{"compound": "Pb4STeSe2", "space_group": "P21/m", "method": "r2SCAN meta-GGA", "enthalpy of mixing ΔH_mix from the R-3m end members Pb4SSe3 and Pb4STe3 [meV/atom]": 8.330}